DFT results

Within r2SCAN shifted to the HSE06 gap, monoclinic Rb2AuGaH6 [Cm] is found to have a photon energy hν at the 1 per micron onset of direct absorption of 4.88 eV, a theoretical blueshift of the absorption onset from the bandgap of 0.07 eV, a photon energy hν at the 10 per micron onset of direct absorption of 4.91 eV, an α at 589 nm (direct transitions only) of 0.00 per μm and an ideal PCE at 0.5 μm absorber thickness (direct transitions only) of 0.0 %.
orthorhombic CsCuAuS2 [Cmme] was studied in r2SCAN+rVV10, where its density of states at the Fermi level with spin-orbit coupling equals 0.36 per eV per atom.
monoclinic V3Te4Se2 [C2/m] was studied in r2SCAN+rVV10, where its atomic volume equals 24.4 Å3/atom.
Within r2SCAN+rVV10 shifted to the HSE06 gap, MgHgSe2 [P3m1] is found to have a theoretical blueshift of the absorption onset from the bandgap of 0.06 eV, a photon energy hν at the 10 per micron onset of direct absorption of 2.67 eV, an α at 589 nm (direct transitions only) of 6.9 per μm and an ideal PCE at 0.5 μm absorber thickness (direct transitions only) of 30.6 %.
Within r2SCAN, Ta6GaSb [Pm-3] is found to have a density of states at the Fermi level with spin-orbit coupling of 1.29 per eV per atom.
Within r2SCAN+rVV10, monoclinic NaAg2HfF8 [P2/m] is found to have a minimum Hf–F interatomic distance of 1.99 angstrom, a minimum Ag–F interatomic distance of 2.16 angstrom and a minimum Na–F interatomic distance of 2.18 angstrom.
rhombohedral RbTl2VBr6 [R-3] was studied in r2SCAN+U+rVV10, where its energy above hull (E_hull) equals 50 meV/atom, its mass density equals 4.99 g/cm³ and its heat of formation with spin-orbit effects included equals -1.136 eV atom⁻¹.
The 99Ru Mössbauer spectrum of RuSbTe [Pmn21] was studied in r2SCAN, where its Ru isomer shift relative to Ru metal equals -0.54 mm/s, its Ru quadrupole coupling constant equals 0.59 mm/s, its Ru-site V_zz equals 7.65 ×10²¹ V/m² and its quadrupole asymmetry parameter for ruthenium equals 0.65.
Within HSE06, BaLa3Mn4O10 [Cc] is found to have a max abs(m) in Mn atomic spheres of 4.05 μ_B.
monoclinic Mg2CuSn [P2_1/m] was studied in r2SCAN, where its g(E_F) equals 0.27 per eV per atom.
cubic Ta2MoFe [Fm-3m] was studied in r2SCAN, where its theoretical E_g^SOC equals 0.00 eV.
α-B2O3 was studied in r2SCAN, where its shear elastic modulus equals 50.5 GPa, its tensile modulus equals 114 GPa, its Poisson's ratio equals 0.13, its mass density equals 2.53 g/cm³, its bulk modulus B equals 43.3 GPa and its universal elastic anisotropy index equals 1.2. In experiments on it, the density is 2.56 g/cm³ (B2O3-I (hexagonal)). In experiments on B2O3 (amorphous), the shear modulus is 6.4 GPa (solid-like (unrelaxed) modulus of the glass), the Young's modulus is 17.5 GPa and the bulk modulus is 13 GPa (adiabatic). In experiments on B2O3 (amorphous, glass), the Poisson's ratio is 0.297 (ultrasonic).
orthorhombic Gd2(CN2)NBr [Cmmm] was studied in r2SCAN, where its minimum C–N interatomic distance equals 1.23 angstrom, its minimum Gd–N interatomic distance equals 2.23 angstrom and its minimum Gd–Br interatomic distance equals 3.17 angstrom.
cubic Cs2CdGeCl6 [Fm-3m] was studied in r2SCAN+rVV10, where its mean Bader basin volume V_Bader of Cs equals 37.0 Å3, its mean Bader basin volume V_Bader of Cd equals 15.6 Å3, its mean Bader basin volume V_Bader of Ge equals 15.4 Å3 and its mean Bader basin volume V_Bader of Cl equals 30.3 Å3.
Within r2SCAN, hexagonal Sc2Ga [P6_3/mmc] is found to have a free-carrier plasma energy without interband screening of 2.81 eV, a lowest bare plasma energy over all polarisations of 2.50 eV, a position of the lowest plasmon resonance of 14.10 eV, an absorptance averaged over the solar spectrum in the opaque limit of 49 %, a visible light transmittance of a 10 nm film of 31 % and a hyperbolic bandwidth of 0.00 eV.
Within r2SCAN, monoclinic Sc2ZnSi2 [C2/m] is found to have a volume-normalized absorption cross section of a small nanosphere in water (400–700 nm) of 13 μm²/μm³ and a volume-normalized absorption cross section of a small nanosphere in water (700–1350 nm) of 6.2 μm²/μm³.
Within r2SCAN+U, CaNi2RuO6 [R3] is found to have an elastic stiffness constant C11 of 253 GPa, an elastic stiffness constant C12 of 134 GPa, an elastic stiffness constant C13 of 103 GPa, an elastic stiffness constant C33 of 205 GPa, an elastic stiffness constant C44 of 63.6 GPa and an elastic stiffness constant C14 of 7.4 GPa.
C5H9N2O8Yb [C2221] was studied in r2SCAN+rVV10, where its N-site V_zz equals -5.02 ×10²¹ V/m², its quadrupole asymmetry parameter for nitrogen equals 0.48, its magnitude of the N quadrupole coupling constant equals 2.48 MHz and its position of the highest-frequency peak in the nitrogen NQR spectrum equals 2.16 MHz.
monoclinic VPd3Au2 [C2/m] was studied in r2SCAN, where its vanadium 3d occupation number per atom equals 3.7, its V 3d-band center vs. E_F (occupied states) equals -1.82 eV, its palladium 4d occupation number per atom equals 9.3, its Pd 4d-band center vs. E_F (occupied states) equals -2.82 eV, its gold 5d occupation number per atom equals 9.7 and its Au 5d-band center vs. E_F (occupied states) equals -4.52 eV.
Within r2SCAN, monoclinic Sr6CuAg3 [P2_1/m] is found to have a Sr 4d contribution to N(E_F) in states per eV per Sr atom of 0.82, a Cu 3d contribution to N(E_F) in states per eV per Cu atom of 0.057 and an Ag 4d contribution to N(E_F) in states per eV per Ag atom of 0.027.
monoclinic KSbPo2 [C2/c] was studied in r2SCAN+rVV10, where its E_f equals -0.43 eV atom⁻¹.
PdAu2Zn6 [C2/m] was studied in r2SCAN, where its reflectivity at 450 nm equals 66 %, its reflectivity at 550 nm equals 69 %, its reflectivity at 633 nm equals 69 % and its reflectivity at 650 nm equals 69 %.
rhombohedral Na2CaMnF6 [R3] was studied in r2SCAN+U shifted to the HSE06 gap, where its photon energy hν at the 1 per micron onset of direct absorption equals 7.05 eV, its theoretical blueshift of the absorption onset from the bandgap equals 1.83 eV, its photon energy hν at the 10 per micron onset of direct absorption equals 8.53 eV, its α at 589 nm (direct transitions only) equals 0.00 per μm and its ideal PCE at 0.5 μm absorber thickness (direct transitions only) equals 0.0 %.
Within r2SCAN, orthorhombic Ta14NbRh [Cmmm] is found to have a shear elastic modulus of 64.4 GPa, a tensile modulus of 175 GPa, a Poisson's ratio of 0.36, a mass density of 16 g/cm³, a bulk modulus B of 207 GPa and a universal elastic anisotropy index of 0.02.
Within r2SCAN, monoclinic Y3Au2Al4 [C2/m] is found to have a volume-normalized absorption cross section of a small nanosphere in water (400–700 nm) of 19 μm²/μm³ and a volume-normalized absorption cross section of a small nanosphere in water (700–1350 nm) of 4.9 μm²/μm³.
rhombohedral CaLa2TiO6 [R-3] was studied in HSE06, where its theoretical minimum direct band gap equals 5.02 eV and its theoretical E_g^SOC equals 4.97 eV.
Within r2SCAN, Ti4CoPd3 [P4/mmm] is found to have a position of the reflectivity dip of 520 nm and a minimum reflectance of the dip of 44 %.
monoclinic MgAu10 [C2/m] was studied in r2SCAN, where its real dielectric function ε_1(633 nm) equals -13 and its imaginary part of the relative permittivity at 633 nm equals 3.6.
Within r2SCAN, orthorhombic NbVMo2B4 [Amm2] is found to have an atomic volume of 10.3 Å3/atom.
cubic Sc6Pt13In4 [Im-3m] was studied in r2SCAN, where its minimum Pt–In interatomic distance equals 2.70 angstrom and its minimum Sc–Pt interatomic distance equals 2.79 angstrom.
Within r2SCAN, monoclinic ScAsO3 [C2/c] is found to have an electron effective mass m* of 1.50 m_0.
monoclinic La2NiPN [P2_1/m] was studied in r2SCAN, where its N-site V_zz equals 0.73 ×10²¹ V/m², its quadrupole asymmetry parameter for nitrogen equals 0.16, its magnitude of the N quadrupole coupling constant equals 0.358 MHz and its position of the highest-frequency peak in the nitrogen NQR spectrum equals 0.283 MHz.